First-principles data

## MgV3O4 in I4/mmm
r2SCAN+U results
ΔHf: -2.35 eV atom⁻¹

## Lu3Ni2PdIn3 in P-62m
r²SCAN results
compression modulus: 101 GPa